DFT results

Sc2HfCuAu2Zn3 [Amm2]
functional: DFT (r2SCAN)
DOS(EF) (with SOC): 0.59 per eV per atom

Li3NdBi2 [No. 164]
functional: DFT (r2SCAN)
DOS(EF) (with SOC): 0.09 per eV per atom

Ta2Pd9Au [No. 123]
functional: DFT (r2SCAN)
DOS(EF) (with SOC): 0.20 per eV per atom

B2 LuAu [Pm-3m]
functional: DFT (r2SCAN)
DOS(EF) (with SOC): 0.46 per eV per atom

Sr2Pd4InSb3 [No. 115]
functional: DFT (r2SCAN)
DOS(EF) (with SOC): 0.52 per eV per atom

ScHf2ZrN4 [No. 10]
functional: DFT (r2SCAN)
DOS(EF) (with SOC): 0.27 per eV per atom
E_coh with spin-orbit coupling: 7.11 eV per atom

Y2Pt3AuSn4 [No. 115]
functional: DFT (r2SCAN)
DOS(EF) (with SOC): 0.37 per eV per atom

Ir2InGa [No. 123]
functional: DFT (r2SCAN)
DOS(EF) (with SOC): 0.29 per eV per atom